Calculated properties

Fe$_3$Ir in Pm$\bar{3}$n, cubic was studied in r²SCAN (remark: doubtful), where its minimum optical phonon frequency ω$_{min}$ at the Γ point (imaginary modes negative) equals 118.6 1/cm.
Within r²SCAN+rVV10, MoN$_2$F$_4$ in P$\bar{1}$, triclinic is found to have a minimum optical phonon frequency ω$_{min}$ at the Γ point (imaginary modes negative) of 31.50 1/cm.
Within r²SCAN, La2PSb in P4/mmm is found to have a minimum optical phonon frequency ω$_{min}$ at the Γ point (imaginary modes negative) of 64.93 1/cm.
LaLi$_5$F$_8$ in I$\bar{4}$m2, tetragonal was studied in SevenNet-l3i5 (machine-learned potential), where its minimum optical phonon frequency ω$_{min}$ at the Γ point (imaginary modes negative) equals -53.78 1/cm.
Within r²SCAN, wolframite-type InVO4 in P2/c (+3% biaxial strain in the (001) plane, other dimensions held) is found to have a minimum optical phonon frequency ω$_{min}$ at the Γ point (imaginary modes negative) of 56.51 1/cm, a mean high-frequency relative permittivity of 6.118 and a directionally averaged long-wavelength refractive index of 2.473.
Within r²SCAN+D4, KCl$_2$ in I4/mmm, tetragonal is found to have a minimum optical phonon frequency ω$_{min}$ at the Γ point (imaginary modes negative) of 36.73 1/cm, a mean high-frequency relative permittivity of 2.950, a directionally averaged long-wavelength refractive index of 1.718 and an extraordinary minus ordinary refractive index of 0.691.
Sr$_2$Zn$_3$Ge in Pmm2, orthorhombic was studied in GGA-PBEsol, where its minimum optical phonon frequency ω$_{min}$ at the Γ point (imaginary modes negative) equals 75.06 1/cm, its electron-phonon mass enhancement parameter λ equals 0.400 and its electronic MFP λ$_e$ (T = 300 K) equals 6.039 nm.
Within r²SCAN, ZnLaLuSiO$_6$ in R3, rhombohedral is found to have a minimum optical phonon frequency ω$_{min}$ at the Γ point (imaginary modes negative) of 124.9 1/cm, a mean high-frequency relative permittivity of 4.267, a directionally averaged long-wavelength refractive index of 2.066 and an extraordinary minus ordinary refractive index of -0.053.
Within PET-OMat-S (machine-learned potential), Ti$_3$Si in I4/mmm, tetragonal (on the lattice of Ti3Ge) is found to have a minimum optical phonon frequency ω$_{min}$ at the Γ point (imaginary modes negative) of 145.3 1/cm.
InSn$_2$ in Fmmm, orthorhombic was studied in HSE, where its minimum optical phonon frequency ω$_{min}$ at the Γ point (imaginary modes negative) equals 39.16 1/cm.
Ag2CdSnSe4 in I-42m was studied in PET-OMat-S (machine-learned potential), where its minimum optical phonon frequency ω$_{min}$ at the Γ point (imaginary modes negative) equals 24.37 1/cm.
Within GGA-PBEsol, 15R-zinc sulfide (+3% biaxial strain in the (0001) plane) is found to have a minimum optical phonon frequency ω$_{min}$ at the Γ point (imaginary modes negative) of 48.92 1/cm.
Rb$_2$LiIrI$_6$ in P$\bar{3}$m1, trigonal (at 4 GPa) was studied in LDA, where its minimum optical phonon frequency ω$_{min}$ at the Γ point (imaginary modes negative) equals -29.90 1/cm.
magnesium nitride (Mg$_3$N$_2$) in P6$_3$/mmc, hexagonal (-2.25% biaxial strain in the (0001) plane, other dimensions held) was studied in HSE12, where its minimum optical phonon frequency ω$_{min}$ at the Γ point (imaginary modes negative) equals 143.1 1/cm.
HgCu$_4$ in I4/m, tetragonal was studied in HSE, where its minimum optical phonon frequency ω$_{min}$ at the Γ point (imaginary modes negative) equals 99.03 1/cm.
Within r²SCAN, Rh4As4Se3S in Cm is found to have a minimum optical phonon frequency ω$_{min}$ at the Γ point (imaginary modes negative) of 125.8 1/cm.
Within GGA-PBEsol, tellurium trioxide (TeO$_3$) in R$\bar{3}$c, rhombohedral (-2% biaxial strain in the (0001) plane) is found to have a minimum optical phonon frequency ω$_{min}$ at the Γ point (imaginary modes negative) of 195.8 1/cm, an average κ$_L$ at 300 K of 53.33 W/mK, a κ$_L$ perpendicular to c at 300 K of 45.04 W/mK, a lattice thermal conductivity parallel to c (300 K) of 69.91 W/mK and a directionally averaged lattice thermal conductivity at 300 K without isotope scattering of 55.26 W/mK.
Within PET-OMat-S (machine-learned potential), CaMg$_2$P$_2$ in P$\bar{3}$m1, trigonal is found to have a minimum optical phonon frequency ω$_{min}$ at the Γ point (imaginary modes negative) of 158.0 1/cm, an average κ$_L$ at 300 K of 6.527 W/mK, a κ$_L$ perpendicular to c at 300 K of 6.793 W/mK, a lattice thermal conductivity parallel to c (300 K) of 5.994 W/mK and a directionally averaged lattice thermal conductivity at 300 K without isotope scattering of 6.664 W/mK.
Within r²SCAN, scandium digermanide (ScGe$_2$) in Cmcm, orthorhombic (+2.4% uniaxial strain along [001]) is found to have a minimum optical phonon frequency ω$_{min}$ at the Γ point (imaginary modes negative) of 83.04 1/cm.
SrGa$_5$ in P6/mmm, hexagonal was studied in GGA-PBEsol, where its minimum optical phonon frequency ω$_{min}$ at the Γ point (imaginary modes negative) equals 70.08 1/cm, its phonon contribution to the basal-plane electrical resistivity at 300 K equals 18.63 μΩ-cm, its ρ$_c$ (phonon-limited, 300 K) equals 71.46 μΩ-cm, its electron-phonon mass enhancement parameter λ equals 1.061 and its electronic MFP λ$_e$ (T = 300 K) equals 4.525 nm.
Within PET-MAD-S 1.6+D3(BJ) (machine-learned potential), mercurous nitrite (HgNO$_2$) in P2$_1$/c, monoclinic (at 6 GPa) is found to have a minimum optical phonon frequency ω$_{min}$ at the Γ point (imaginary modes negative) of 29.16 1/cm.
CsBi$_2$F$_7$ in Cmmm, orthorhombic (at 7.5 GPa) was studied in GGA-PBEsol, where its minimum optical phonon frequency ω$_{min}$ at the Γ point (imaginary modes negative) equals -123.7 1/cm, its mean high-frequency relative permittivity equals 3.057 and its directionally averaged long-wavelength refractive index equals 1.748.
1T-vanadium ditelluride (+2.25% shear strain between [1-100] and [11-20]) was studied in rVV10, where its minimum optical phonon frequency ω$_{min}$ at the Γ point (imaginary modes negative) equals 97.57 1/cm.
Hf2NSe in P63/mmc was studied in GGA-PBEsol, where its minimum optical phonon frequency ω$_{min}$ at the Γ point (imaginary modes negative) equals 70.67 1/cm, its phonon contribution to the basal-plane electrical resistivity at 300 K equals 23.77 μΩ-cm, its ρ$_c$ (phonon-limited, 300 K) equals 35.03 μΩ-cm, its electron-phonon mass enhancement parameter λ equals 0.635 and its electronic MFP λ$_e$ (T = 300 K) equals 4.752 nm.
Ga$_3$AlPSb$_3$ in Cm, monoclinic (+2% biaxial strain in the (010) plane) was studied in PET-OMat-S (machine-learned potential), where its minimum optical phonon frequency ω$_{min}$ at the Γ point (imaginary modes negative) equals 48.18 1/cm.
CuPt$_4$ in I4/m, tetragonal was studied in GGA-PBEsol, where its minimum optical phonon frequency ω$_{min}$ at the Γ point (imaginary modes negative) equals 103.6 1/cm.
Sc$_2$CoIn in P4/mmm, tetragonal (-1.5% biaxial strain in the (100) plane, other dimensions held) was studied in GGA-PBEsol, where its minimum optical phonon frequency ω$_{min}$ at the Γ point (imaginary modes negative) equals 109.4 1/cm.
Within MEAM (force field), A15 Ti$_3$Pt (at 4.5 GPa) is found to have a minimum optical phonon frequency ω$_{min}$ at the Γ point (imaginary modes negative) of 109.5 1/cm.
TaPtSe$_3$Te in Cm, monoclinic (-2.4% biaxial strain in the (100) plane) was studied in rVV10, where its minimum optical phonon frequency ω$_{min}$ at the Γ point (imaginary modes negative) equals 68.93 1/cm.
Within HSE, MgVO3 in Cmcm (-0.8% biaxial strain in the (100) plane) is found to have a minimum optical phonon frequency ω$_{min}$ at the Γ point (imaginary modes negative) of 94.27 1/cm.
Within r²SCAN, Al$_4$NP$_2$Sb in P3m1, trigonal (on the lattice of Ga4NP2Sb) is found to have a minimum optical phonon frequency ω$_{min}$ at the Γ point (imaginary modes negative) of 55.51 1/cm.
Li$_3$BrICl in Cc, monoclinic (+1.5% biaxial strain in the (100) plane) was studied in GGA-PBEsol, where its minimum optical phonon frequency ω$_{min}$ at the Γ point (imaginary modes negative) equals 35.31 1/cm, its mean high-frequency relative permittivity equals 2.942 and its directionally averaged long-wavelength refractive index equals 1.715.